DFT results

| formula | space group | method | result | lab value |
|---|---|---|---|---|
| La7In3 | Immm | DFT (r2SCAN) | unscreened plasma energy of free electrons 2.25 eV; least unscreened plasma energy over polarisations 1.77 eV; lowest plasmon 10.79 eV; plasmonic quality −ε1/ε2 at 633 nm 0.25; sunlight absorbed by an opaque piece 38 %; daylight through a 10 nm film 21 % | - |
| dinickel germanide (Ni2Ge) | Pmmn | DFT (r2SCAN) | formation energy -0.22 eV/atom | Ni2Ge (Pnma): formation enthalpy -111 kJ/mol |